Computed values

Hg3ZnCdSeTe4 (space group Cm) was studied in Stillinger-Weber (force field), where its Voigt–Reuss–Hill shear modulus equals 17.49 GPa, its modulus of elasticity (Hill average) equals 46.58 GPa, its highest zone-center phonon frequency of the computed cell equals 259.5 cm-1, its alloy formation enthalpy from the Cm parent compounds Hg3Zn2SeTe4 and Hg3Cd2SeTe4 equals -6.595 meV atom⁻¹, its Voigt-Reuss-Hill Poisson ratio ν_VRH equals 0.332 and its polycrystalline longitudinal elastic wave velocity v_l equals 3.096 km s⁻¹.

The (110) face of Li2IrGa (space group F-43m, cubic) (4.2 Å thick layer) was studied in r2SCAN, where its density of states within about 0.2 eV of the Fermi energy equals 0.378 states/eV per atom.

Within r2SCAN+rVV10, YAl3O6 (space group R3, rhombohedral) is found to have a computed band gap E_g of 5.86 eV.

Al2InGa3P6 (space group Cm, monoclinic) was studied in GFN1-xTB (tight binding), where its average volume per atom equals 23.3 Å³/atom.

Within r2SCAN, LiZrNbCu (space group Pmm2, orthorhombic) (remark: doubtful: it includes the strain energy of another functional's geometry) is found to have a heat of formation of 0.22 eV atom⁻¹.

The (100) surface of Ga3PAsSb (space group Imm2) (10.1 Å film) was studied in r2SCAN (remark: doubtful: it includes the strain energy of another functional's geometry), where its γ_surf equals 0.67 J/m².

The (10-10) face of δ′-niobium(III) nitride (space group P6_3/mmc, hexagonal) (5.1 Å thick layer) was studied in r2SCAN, where its γ_surf equals 2.35 J/m².

Within PBEsol, the (101) face of RhPb2 (space group I4/mcm, tetragonal) (6.6 Å thick layer) is found to have a γ_surf of 0.73 J/m².

Within PBEsol+D3(BJ), In6Te3Se2S (space group Cm, monoclinic) is found to have a computed band gap E_g of 0.50 eV.

Within PBE, the (11-20) surface of NiFe (space group P-6m2) (3.7 Å film) is found to have a γ_surf of 2.61 J/m².

In experiments on SiO2 (amorphous), the electron affinity is 0.9 eV (300 K, approximate). The (100) face of stishovite (silicon(IV) oxide) (space group P4_2/mnm, tetragonal) (6.3 Å thick layer) was studied in PBE, where its CBM depth below vacuum equals 4.38 eV.

The (001) face of diamond cubic elemental silicon (8.2 Å thick hydrogen-passivated film) was studied in HSE06@PBE, where its ionization potential (IP) equals 5.51 eV.

In the lab, Bi2Te3 (R-3m) shows an electron affinity of 5.2 eV. An isolated sheet of Bi2Te3 (dibismuth tritelluride) (space group R-3m, rhombohedral) (2L) was studied in PBE+D3, where its CBM depth below vacuum equals 4.41 eV.

An isolated sheet of BiSbBr6 (space group C2, monoclinic) (1L nanosheet) was studied in PET-MAD-S 1.6+D3(BJ) (machine-learned potential), where its cleaving energy equals 0.20 J/m².

Within PBE, a neutral native As interstitial (As_i) in In3AlAs4 (space group R3m, rhombohedral) (pure-element reservoirs, 32-atom supercell) is found to have a formation energy E_f of 2.27 eV.

Neutral As on the Al site (AsAl) in Al2PAs (space group P-4m2, tetragonal) (pure-element reservoirs, 32-atom supercell) was studied in PW91 (remark: doubtful: it includes the strain energy of another functional's geometry), where its formation energy E_f equals 2.48 eV.

ScInO3 (space group R-3) was studied in MACE-MPA-0 (machine-learned potential), where its incompressibility equals 162 GPa.

Within HSE06, the (010) face of AgBiS (space group Pnma, orthorhombic) (6.6 Å thick layer) is found to have a computed lowest direct bandgap of 1.287 eV.

The (010) surface of In2Ga3As5 (space group Cm) (4.1 Å film) was studied in HSE06, where its CBM depth below vacuum equals 3.33 eV.

The (110) face of AuGaAl (space group P4mm, tetragonal) (6.5 Å thick layer) was studied in PBEsol (remark: doubtful), where its electron work function equals 4.61 eV.

Within PBE+D3(BJ), a sheet of NiClI (space group R3m) (2 layers) is found to have a maximum site-projected spin moment of 1.309 μB.

The (100) face of anti-K2NiF4-type Ca4As2O (9.0 Å thick layer) was studied in PBEsol, where its CBM depth below vacuum equals 2.29 eV.

The (110) face of HfZrC2 (space group P4/mmm, tetragonal) (7.0 Å thick layer) was studied in PBE, where its density of states within about 0.2 eV of the Fermi energy equals 0.198 states/eV per atom.

Substitutional H on the O site (HO) in modified-fluorite ruthenium oxide (on 1 of 16 sublattice sites) was studied in PW91 (remark: doubtful: it includes the strain energy of another functional's geometry), where its substitutional energy equals 2.89 eV.